* cubic Y2O3 in Ia-3, Mn on Y's site, site 8a at 0 0 0, in the growth that favours it most: r2SCAN with HSE06 band edges ΔE_f(q = +1) with the Fermi energy at the VBM -1.19 eV, ΔE_f(q = 0) with the Fermi energy at the VBM 1.34 eV
* Mg4Nb2O9 in P-3c1, W on Nb's site, in the growth that favours it most: r2SCAN with HSE06 band edges ΔE_f(q = +1) with the Fermi energy at the VBM -3.45 eV, ΔE_f(q = 0) with the Fermi energy at the VBM 0.85 eV, ΔE_f(q = -1) with the Fermi energy at the VBM 5.49 eV
* HfSnO4 in Cmmm, Nb on Hf's site, in the growth that favours it most: r2SCAN with HSE06 band edges (remark: further charges may be stable) ΔE_f(q = +1) with the Fermi energy at the VBM -3.02 eV, ΔE_f(q = -1) with the Fermi energy at the VBM 5.10 eV
* Ba3(VO)2(PO4)4 in P-1, C atom occupying an O lattice site (C_O), Wyckoff 2i, x = 0.05, y = 0.48, z = 0.13, at equilibrium with the decomposition phases: r2SCAN with HSE06 band edges (remark: further charges may be stable) ΔE_f(q = +3) with the Fermi energy at the VBM 0.46 eV, ΔE_f(q = +2) with the Fermi energy at the VBM 1.52 eV
* C2H10N2O6P2Zn2 in P21/c, Cl on O's site, site 4e at 0.43 0.73 0.2, in equilibrium with the phases into which the crystal would decompose: r2SCAN+rVV10 with HSE06 band edges ΔE_f(q = +1) with the Fermi energy at the VBM -1.09 eV
* Sn(IO3)4 in P-1, O self-interstitial (O_i), host decomposition products as atomic reservoirs: r2SCAN+rVV10 with HSE06 band edges ΔE_f(q = +3) with the Fermi energy at the VBM -1.61 eV, ΔE_f(q = +1) with the Fermi energy at the VBM -0.11 eV
* MgGeN2 in I-42d, Gd atom occupying a Mg lattice site (GdMg), host decomposition products as atomic reservoirs: r2SCAN with HSE06 band edges ΔE_f(q = +1) with the Fermi energy at the VBM -0.65 eV, ΔE_f(q = 0) with the Fermi energy at the VBM 3.26 eV
* SrAl2GeO6 in C2/c, Al on Ge's site, in the growth that favours it most: r2SCAN with HSE06 band edges (remark: further charges may be stable) ΔE_f(q = 0) with the Fermi energy at the VBM 1.44 eV, ΔE_f(q = -1) with the Fermi energy at the VBM 3.59 eV
* Ca2LaNbO6 in Pc, Cr on Nb's site, in the growth that favours it most: r2SCAN with HSE06 band edges ΔE_f(q = +1) with the Fermi energy at the VBM -0.24 eV, ΔE_f(q = 0) with the Fermi energy at the VBM 1.23 eV, ΔE_f(q = -1) with the Fermi energy at the VBM 3.23 eV, ΔE_f(q = -2) with the Fermi energy at the VBM 6.05 eV
* brannerite-type ZnV2O6, Si atom occupying a vanadium lattice site (Si_V), in the growth limit that most favours this defect: r2SCAN with HSE06 band edges ΔE_f(q = +2) with the Fermi energy at the VBM 0.36 eV, ΔE_f(q = 0) with the Fermi energy at the VBM 2.64 eV, ΔE_f(q = -1) with the Fermi energy at the VBM 3.93 eV
* Sn3GeO8 in Immm, Cl on O's site, site 4h at 0 0.2 0.5, in the growth that favours it most: r2SCAN with HSE06 band edges (remark: further charges may be stable) ΔE_f(q = +1) with the Fermi energy at the VBM -0.36 eV
* BeO in P42/mnm, interstitial Cu, in the growth that favours it most: r2SCAN with HSE06 band edges (remark: further charges may be stable) ΔE_f(q = +3) with the Fermi energy at the VBM -1.35 eV